Formula & Symmetry & System & Theory & Remark & Result \\
\hline
NbPd$_{14}$Au & P4/mmm & neutral Au$_{Pd}$ center (site 2 of 5), periodic cell with 32 atoms & r2SCAN+SOC & - & density of states within about 0.4 eV of the Fermi level 0.981 states/eV per atom \\
MnNi$_{5}$P & P4/mmm & neutral P$_{Mn}$ center, periodic cell with 28 atoms & HSE06 hybrid DFT & - & density of states within about 0.4 eV of the Fermi level 0.273 states/eV per atom; spin polarisation near the Fermi level -3.02 %; net spin moment of the cell 15.11 μB; largest spin moment on one atom 4.221 μB \\
LaAlGe & P6$_{3}$/mmc & neutral Al$_{Ge}$ center, periodic cell with 48 atoms & r2SCAN meta-GGA & doubtful & density of states within about 0.4 eV of the Fermi level 0.289 states/eV per atom \\
Pt$_{3}$Pd$_{3}$Ge$_{2}$Si & P3 & neutral Va$_{Pt}$ center, periodic cell with 27 atoms & r2SCAN meta-GGA & - & density of states within about 0.4 eV of the Fermi level 0.226 states/eV per atom \\
Co$_{4}$InO$_{8}$ & F$\bar{4}$3m & Ni$_{Co}$ center, sublattice concentration 1/8 & GGA-PBEsol & - & density of states within about 0.4 eV of the Fermi level 0.811 states/eV per atom; spin polarisation near the Fermi level -16.35 %; net spin moment of the cell 0.894 μB; largest spin moment on one atom 0.168 μB \\
Mg5LaAg4 & P4/mmm & - & r2SCAN+D3(BJ)-ATM & - & density of states within about 0.4 eV of the Fermi level 0.419 states/eV per atom \\
MgPd$_{7}$As$_{2}$Te$_{2}$ & I4/mmm & - & HSE06 hybrid DFT & - & density of states within about 0.4 eV of the Fermi level 0.320 states/eV per atom \\
B$_{10}$N$_{8}$AsP & C222 & - & GGA-PBEsol & - & density of states within about 0.4 eV of the Fermi level 0.037 states/eV per atom; energy of mixing from B5N4P and B5N4As in the I-4m2 structure 1.295 meV/atom \\
Sc6Sb2As3Te & C2/m & neutral Sc vacancy (next to 3 As, 1 Sb and 2 Te), 36-atom cell & r2SCAN meta-GGA & - & density of states within about 0.4 eV of the Fermi level 0.165 states/eV per atom \\
TaW$_{5}$Mo$_{2}$ & Pbam & neutral W$_{Mo}$ center, periodic cell with 32 atoms & GGA-PBEsol & - & density of states within about 0.4 eV of the Fermi level 0.459 states/eV per atom \\
Ca$_{2}$Cu$_{3}$NiAs$_{4}$ & P$\bar{4}$m2 & Fe$_{Cu}$ center (4-fold site), sublattice concentration 1/12 & GGA-PBEsol & - & density of states within about 0.4 eV of the Fermi level 0.406 states/eV per atom; spin polarisation near the Fermi level -1.01 %; net spin moment of the cell 2.732 μB; largest spin moment on one atom 2.148 μB \\
Fe$_{3}$As & Pm$\bar{3}$n & neutral Va$_{Fe}$ center, periodic cell with 32 atoms & r2SCAN+rVV10 & - & density of states within about 0.4 eV of the Fermi level 0.566 states/eV per atom; spin polarisation near the Fermi level -37.19 %; net spin moment of the cell 60.65 μB; largest spin moment on one atom 2.843 μB \\